First-principles data

Formula  Symmetry  Theory  Electron velocity roll-off from the peak field E_p to 2E_p [%]  Peak drift velocity v_p of electrons [10⁷ cm/s]  Electric field to reach 90% of the maximum electron drift velocity [kV/cm]  μ_e along the field (Monte Carlo) [cm²/(V s)]  Electron peak-velocity field [kV/cm]  Average electron energy at 100 kV/cm [eV]
tetragonal CdGaInP4Sn  I-4, No. 82  ensemble Monte Carlo (on r2SCAN's valleys corrected by HSE06)  28  2.25  8.1  4400  11  0.711
MgHg2CdS4  I-42m  ensemble Monte Carlo (on r2SCAN's valleys corrected by HSE06)  28  1.85  48  380  63  0.910
orthorhombic ordered Mg0.25Cd0.75Te  Amm2, No. 38  ensemble Monte Carlo (on r2SCAN's valleys corrected by HSE06)  27  1.51  15  940  20  1.055
tetragonal BCu2InS4  I-4, No. 82  ensemble Monte Carlo (on r2SCAN's valleys corrected by HSE06)  22  1.43  37  520  54  0.369